Q: What does ωB97M-V//ωB97X-D3(BJ) give for gaseous SeS (name: selenium monosulfide)?
A: The Se 4p share of the orbital emptied by vertical ionization is 52 %, the S 3p share of the orbital emptied by vertical ionization is 48 % and the root-mean-square radius of the orbital emptied by vertical ionization is 1.7 Å.

Q: What does r2SCAN+rVV10 give for CO2 adsorbed on the clean m-ZrO2(-111) surface (0.75 intact molecules per nm²)?
A: The net Bader charge on the adsorbate is -0.19 e and the vacuum level shift on adsorption is 0.37 eV.